| Formula | Case | Theory | Remark | Equilibrium charge state over the entire bandgap of amorphous HfO<sub>2</sub> [e] |
|---|---|---|---|---|
| V_O–F complex near the a-HfO<sub>2</sub>/a-SiO<sub>2</sub> interface | a-HfO<sub>2</sub> side of interface 1, d = 5.5 Å | DFT (r2SCAN) | one site in one model; shallow levels aren't counted | 1 |